DFT results

Task: estimate the DFT (PBEsol) result for the (11-20) face of dicalcium nitride (Ca2N) [R-3m, #166] (8.9 Å film).
Answer: density of states within about 0.2 eV of the Fermi level 0.358 states/eV per atom

Q: What does revPBE give for the (100) face of ordered PtGe0.5Si0.5 [Pmn21, #31] (3.6 Å film)?
A: The density of states within about 0.2 eV of the Fermi level is 0.485 states/eV per atom.